Calculated properties

* chalcopyrite AgInS2 (I-42d, No. 122): r2SCAN + spin-orbit coupling (remark: The undoped crystal's own electrons and holes change the coefficient by 10 μV/K or more up to 10¹⁸ per cm³ at 900 K, and the second set's often at heavier doping and lower temperature too. Those values hang on the gap, and on giving electrons and holes the same relaxation time. r2SCAN usually makes a gap too narrow. HSE06 gives these bands a gap of 1.48 eV) intrinsic electrical conductivity in the a direction divided by the relaxation time at 600 K 0.0016 ×10¹⁸ per Ω m s, intrinsic electrical conductivity in the a direction divided by the relaxation time at 900 K 0.044 ×10¹⁸ per Ω m s, intrinsic σ/τ along c at 600 K 0.0017 ×10¹⁸ per Ω m s, intrinsic σ/τ along c at 900 K 0.047 ×10¹⁸ per Ω m s
* S3SeSn3 (P2_1/m, No. 11): r2SCAN + spin-orbit coupling (remark: The undoped crystal's own electrons and holes change the coefficient by 10 μV/K or more up to 10¹⁹ per cm³ at 300 K, up to 10²⁰ at 600 K and up to 10²⁰ at 900 K, and the second set's often at heavier doping and lower temperature too. Those values, of which some even have their sign reversed, hang on the overlap, and on giving electrons and holes the same relaxation time. r2SCAN can close a real gap. HSE06 gives these bands a gap of 0.20 eV) smallest eigenvalue of the σ/τ tensor at zero doping and 300 K 0.53 ×10¹⁸ per Ω m s, smallest eigenvalue of the σ/τ tensor at zero doping and 600 K 1.6 ×10¹⁸ per Ω m s, smallest eigenvalue of the σ/τ tensor at zero doping and 900 K 3.1 ×10¹⁸ per Ω m s
* CdNaSb (Pnma, No. 62): r2SCAN + spin-orbit coupling (remark: The undoped crystal's own electrons and holes change the coefficient by 10 μV/K or more up to 10¹⁸ per cm³ at 300 K, up to 10¹⁹ at 600 K and up to 10²⁰ at 900 K, and the second set's often at heavier doping and lower temperature too. Those values, of which some even have their sign reversed, hang on the gap, and on giving electrons and holes the same relaxation time. r2SCAN usually makes a gap too narrow. HSE06 gives these bands a gap of 0.43 eV) intrinsic σ/τ along c at 300 K 0.017 ×10¹⁸ per Ω m s, intrinsic σ/τ along c at 600 K 0.53 ×10¹⁸ per Ω m s, intrinsic σ/τ along c at 900 K 2.1 ×10¹⁸ per Ω m s
* C3Er2Mo2 (C2/m, No. 12): r2SCAN + spin-orbit coupling (remark: The undoped crystal's own electrons and holes change the coefficient by 10 μV/K or more up to 10²¹ per cm³ at 300 K, up to 10²¹ at 600 K and up to 10²¹ at 900 K, and the second set's often at heavier doping and lower temperature too. Those values, of which some even have their sign reversed, hang on the overlap, and on giving electrons and holes the same relaxation time. r2SCAN can close a real gap) conductivity-to-relaxation-time ratio (undoped, most conductive direction, 300 K) 240 ×10¹⁸ per Ω m s, conductivity-to-relaxation-time ratio (undoped, most conductive direction, 600 K) 250 ×10¹⁸ per Ω m s, conductivity-to-relaxation-time ratio (undoped, most conductive direction, 900 K) 260 ×10¹⁸ per Ω m s, undoped electrical conductivity over relaxation time along the second principal axis at 300 K 170 ×10¹⁸ per Ω m s, undoped electrical conductivity over relaxation time along the second principal axis at 600 K 170 ×10¹⁸ per Ω m s, undoped electrical conductivity over relaxation time along the second principal axis at 900 K 180 ×10¹⁸ per Ω m s
* Sb2Te3 (P-3m1, No. 164): r2SCAN + spin-orbit coupling (remark: The undoped crystal's own electrons and holes change the coefficient by 10 μV/K or more up to 10¹⁸ per cm³ at 300 K, up to 10¹⁹ at 600 K and up to 10²⁰ at 900 K, and the second set's often at heavier doping and lower temperature too. Those values hang on the gap, and on giving electrons and holes the same relaxation time. r2SCAN usually makes a gap too narrow. HSE06 gives these bands a gap of 0.16 eV) electrical conductivity per relaxation time σ/τ of the undoped material at 300 K 0.20 ×10¹⁸ per Ω m s, electrical conductivity per relaxation time σ/τ of the undoped material at 600 K 1.1 ×10¹⁸ per Ω m s, electrical conductivity per relaxation time σ/τ of the undoped material at 900 K 3.1 ×10¹⁸ per Ω m s
* GeP2Se6 (R3, No. 146): r2SCAN + spin-orbit coupling (remark: The undoped crystal's own electrons and holes change the coefficient by 10 μV/K or more up to 10¹⁸ per cm³ at 600 K and up to 10²⁰ at 900 K, and the second set's often at heavier doping and lower temperature too. Those values, of which some even have their sign reversed, hang on the gap, and on giving electrons and holes the same relaxation time. r2SCAN usually makes a gap too narrow. HSE06 gives these bands a gap of 1.01 eV) intrinsic electrical conductivity in the a direction divided by the relaxation time at 600 K 0.038 ×10¹⁸ per Ω m s, intrinsic electrical conductivity in the a direction divided by the relaxation time at 900 K 0.39 ×10¹⁸ per Ω m s, intrinsic σ/τ along c at 600 K 0.021 ×10¹⁸ per Ω m s, intrinsic σ/τ along c at 900 K 0.21 ×10¹⁸ per Ω m s
* AgH4MoNS4 (I-4, No. 82): r2SCAN + spin-orbit coupling (remark: The undoped crystal's own electrons and holes change the coefficient by 10 μV/K or more up to 10¹⁸ per cm³ at 900 K, and the second set's often at heavier doping and lower temperature too. Those values hang on the gap, and on giving electrons and holes the same relaxation time. r2SCAN usually makes a gap too narrow. HSE06 gives these bands a gap of 2.02 eV) intrinsic electrical conductivity in the a direction divided by the relaxation time at 900 K 0.0015 ×10¹⁸ per Ω m s, intrinsic σ/τ along c at 900 K 0.0041 ×10¹⁸ per Ω m s
* AlCOSc (R-3m, No. 166): r2SCAN + spin-orbit coupling (remark: The undoped crystal's own electrons and holes change the coefficient by 10 μV/K or more up to 10¹⁸ per cm³ at 600 K and up to 10¹⁹ at 900 K, and the second set's often at heavier doping and lower temperature too. Those values hang on the gap, and on giving electrons and holes the same relaxation time. r2SCAN usually makes a gap too narrow. HSE06 gives these bands a gap of 1.18 eV) electrical conductivity per relaxation time σ/τ of the undoped material at 300 K 3.3e-05 ×10¹⁸ per Ω m s, electrical conductivity per relaxation time σ/τ of the undoped material at 600 K 0.034 ×10¹⁸ per Ω m s, electrical conductivity per relaxation time σ/τ of the undoped material at 900 K 0.42 ×10¹⁸ per Ω m s
* CdSb-type AsZn: r2SCAN + spin-orbit coupling (remark: The undoped crystal's own electrons and holes change the coefficient by 10 μV/K or more up to 10¹⁸ per cm³ at 600 K and up to 10¹⁹ at 900 K, and the second set's often at heavier doping and lower temperature too. Those values hang on the gap, and on giving electrons and holes the same relaxation time. r2SCAN usually makes a gap too narrow. HSE06 gives these bands a gap of 0.90 eV) intrinsic σ/τ along c at 300 K 2.6e-05 ×10¹⁸ per Ω m s, intrinsic σ/τ along c at 600 K 0.026 ×10¹⁸ per Ω m s, intrinsic σ/τ along c at 900 K 0.33 ×10¹⁸ per Ω m s
* As5La3Ti (P6_3/mcm, No. 193): HSE06 + spin-orbit coupling intrinsic electrical conductivity in the a direction divided by the relaxation time at 300 K 63 ×10¹⁸ per Ω m s, intrinsic electrical conductivity in the a direction divided by the relaxation time at 600 K 62 ×10¹⁸ per Ω m s, intrinsic electrical conductivity in the a direction divided by the relaxation time at 900 K 62 ×10¹⁸ per Ω m s, intrinsic σ/τ along c at 300 K 570 ×10¹⁸ per Ω m s, intrinsic σ/τ along c at 600 K 570 ×10¹⁸ per Ω m s, intrinsic σ/τ along c at 900 K 570 ×10¹⁸ per Ω m s
* ZnP4 (P41212): r2SCAN + spin-orbit coupling (remark: The undoped crystal's own electrons and holes change the coefficient by 10 μV/K or more up to 10¹⁸ per cm³ at 900 K, and the second set's often at heavier doping and lower temperature too. Those values hang on the gap, and on giving electrons and holes the same relaxation time. r2SCAN usually makes a gap too narrow. HSE06 gives these bands a gap of 1.55 eV) electrical conductivity per relaxation time σ/τ of the undoped material at 600 K 0.00031 ×10¹⁸ per Ω m s, electrical conductivity per relaxation time σ/τ of the undoped material at 900 K 0.021 ×10¹⁸ per Ω m s
* AsCoTi (Pnma, No. 62): r2SCAN + spin-orbit coupling (remark: The undoped crystal's own electrons and holes change the coefficient by 10 μV/K or more up to 10²¹ per cm³ at 300 K, up to 10²¹ at 600 K and up to 10²¹ at 900 K, and the second set's often at heavier doping and lower temperature too. Those values, of which some even have their sign reversed, hang on the overlap, and on giving electrons and holes the same relaxation time. r2SCAN can close a real gap. HSE06 gives these bands no gap) intrinsic electrical conductivity in the a direction divided by the relaxation time at 300 K 14 ×10¹⁸ per Ω m s, intrinsic electrical conductivity in the a direction divided by the relaxation time at 600 K 16 ×10¹⁸ per Ω m s, intrinsic electrical conductivity in the a direction divided by the relaxation time at 900 K 20 ×10¹⁸ per Ω m s, ratio of b-axis electrical conductivity to relaxation time at 300 K without doping 22 ×10¹⁸ per Ω m s, ratio of b-axis electrical conductivity to relaxation time at 600 K without doping 33 ×10¹⁸ per Ω m s, ratio of b-axis electrical conductivity to relaxation time at 900 K without doping 43 ×10¹⁸ per Ω m s
* HfPt4Sb4Zr2 (I-42m, No. 121): r2SCAN + spin-orbit coupling (remark: The undoped crystal's own electrons and holes change the coefficient by 10 μV/K or more up to 10¹⁸ per cm³ at 900 K, and the second set's often at heavier doping and lower temperature too. Those values hang on the gap, and on giving electrons and holes the same relaxation time. HSE06 gives these bands a gap of 1.15 eV) electrical conductivity per relaxation time σ/τ of the undoped material at 600 K 0.00053 ×10¹⁸ per Ω m s, electrical conductivity per relaxation time σ/τ of the undoped material at 900 K 0.022 ×10¹⁸ per Ω m s
* Sb3AsTe6 (P21/m): r2SCAN + spin-orbit coupling (remark: The undoped crystal's own electrons and holes change the coefficient by 10 μV/K or more up to 10¹⁹ per cm³ at 300 K, up to 10²⁰ at 600 K and up to 10²⁰ at 900 K, and the second set's often at heavier doping and lower temperature too. Those values, of which some even have their sign reversed, hang on the gap, and on giving electrons and holes the same relaxation time. r2SCAN usually makes a gap too narrow. HSE06 gives these bands a gap of 0.28 eV) conductivity-to-relaxation-time ratio (undoped, most conductive direction, 300 K) 0.40 ×10¹⁸ per Ω m s, conductivity-to-relaxation-time ratio (undoped, most conductive direction, 600 K) 3.2 ×10¹⁸ per Ω m s, conductivity-to-relaxation-time ratio (undoped, most conductive direction, 900 K) 7.2 ×10¹⁸ per Ω m s, undoped electrical conductivity over relaxation time along the second principal axis at 300 K 0.22 ×10¹⁸ per Ω m s, undoped electrical conductivity over relaxation time along the second principal axis at 600 K 1.5 ×10¹⁸ per Ω m s, undoped electrical conductivity over relaxation time along the second principal axis at 900 K 3.0 ×10¹⁸ per Ω m s
* Cu2SSiTe3Zn (Cm, No. 8): r2SCAN + spin-orbit coupling (remark: The undoped crystal's own electrons and holes change the coefficient by 10 μV/K or more up to 10¹⁸ per cm³ at 600 K and up to 10¹⁹ at 900 K, and the second set's often at heavier doping and lower temperature too. Those values, of which some even have their sign reversed, hang on the gap, and on giving electrons and holes the same relaxation time. r2SCAN usually makes a gap too narrow. HSE06 gives these bands a gap of 1.02 eV) conductivity-to-relaxation-time ratio (undoped, most conductive direction, 300 K) 0.00012 ×10¹⁸ per Ω m s, conductivity-to-relaxation-time ratio (undoped, most conductive direction, 600 K) 0.042 ×10¹⁸ per Ω m s, conductivity-to-relaxation-time ratio (undoped, most conductive direction, 900 K) 0.42 ×10¹⁸ per Ω m s, undoped electrical conductivity over relaxation time along the second principal axis at 300 K 5.6e-05 ×10¹⁸ per Ω m s, undoped electrical conductivity over relaxation time along the second principal axis at 600 K 0.020 ×10¹⁸ per Ω m s, undoped electrical conductivity over relaxation time along the second principal axis at 900 K 0.20 ×10¹⁸ per Ω m s
* Ag2BaS4Ti (I222, No. 23): HSE06 + spin-orbit coupling intrinsic electrical conductivity in the a direction divided by the relaxation time at 900 K 0.0025 ×10¹⁸ per Ω m s, ratio of b-axis electrical conductivity to relaxation time at 900 K without doping 0.0022 ×10¹⁸ per Ω m s, intrinsic σ/τ along c at 900 K 0.0037 ×10¹⁸ per Ω m s